First-principles data

At the DD-r²SCAN level, Sr on Hf's site next to interstitial H in monoclinic HfO2 (space group P21/c) (net spin 1 μB at charge -2 and 0 μB at charge -3) (remark: one charge is never the lowest (negative U); the pair isn't bound at some charges; such values missed their lab check) shows a classical (Franck-Condon) emission energy for radiative electron capture at charge -2 of 0.98 eV and a vertical optical ionization energy, electron to the conduction band, initial charge state -3 of 5.00 eV.
At the HSE06 level, Fe$_\text{i}$ in 4H-SiC (space group P6$_3$mc) (net spin 3 μB at charge +1 and 2 μB at charge 0, in a metastable form at charge +1) (remark: such energies were too low in their lab check) shows a classical (Franck-Condon) emission energy for radiative electron capture at charge +1 of 1.08 eV, a vertical optical ionization energy, electron to the conduction band, initial charge state 0 of 1.85 eV, a vertical emission energy for recombination of a valence band hole with the defect in charge state 0 of 1.29 eV and an optical ionization energy (vertical) for hole detrapping from charge +1 of 2.06 eV.